DFT results

## Cu2ZnGa2S5 (Cm)
MACE-MPA-0+D3(BJ) (machine-learned potential) results
B0: 81 GPa

## Cu9Au2PtNi3 (Cm)
EAM (force field) results
B0: 129 GPa

## GaPt2S3 (Cm)
MACE-MPA-0 (machine-learned potential) results
B0: 103 GPa

## VHfRu2N4 (R3m)
PET-OMat-S (machine-learned potential) results
B0: 232 GPa

## GaB2NSb2 (P3m1)
DFT-PBEsol results
B0: 103 GPa

## Al6Ta (C2/m)
EAM (force field) results
B0: 74 GPa

## Ca2Ag2Ni7Au (Pm)
MACE-MPA-0 (machine-learned potential) results
B0: 101 GPa

## SnSi4 (Imm2)
PET-OMAD-S (machine-learned potential) results
B0: 74 GPa